HfZrCN [P4/mmm] was studied in PW91, where its cell volume per atom equals 12.4 Å³/atom.
Within PET-MAD-S 1.6 (machine-learned potential), ScY₂Zn₈In [Pmm2] is found to have a K_0 of 72 GPa.
Within GW (G0W0@PBE), TiGeO₄ [Cmmm] is found to have a calculated bandgap of 2.74 eV.
NbReS₄ [P6̄m2] (at 2 GPa) was studied in rev-vdW-DF2, where its DOS near E_F (about ±0.2 eV) equals 0.770 states/eV per atom.
wurtzite ZnS (-0.75% biaxial strain in the (10-10) plane) was studied in HSE06@PBE, where its calculated bandgap equals 3.50 eV. Experimentally, unstrained ZnS (2H, P63mc) has a band gap of 3.91 eV (2 K, gap at Gamma).
ZrSi2N4 [Pm] (-2% uniaxial strain along [100]) was studied in GFN1-xTB (tight binding), where its strain energy equals 1.031 meV per atom and its uniaxial normal stress (compression negative) equals -1.050 GPa.
Within DFT (PBEsol), NbMoC₂ [Pmm2] (+1% biaxial strain in the (001) plane, other dimensions held) is found to have a DOS near E_F (about ±0.2 eV) of 0.637 states/eV per atom, a mean Fermi speed of 3.628 10⁵ m/s, a strain energy of 5.374 meV per atom and a mean in-plane stress σ_∥ (positive = tensile) of 7.861 GPa.
Within DFT (PBEsol), C15 ScAl2 [Fd-3m] is found to have a cell volume per atom of 17.8 Å³/atom.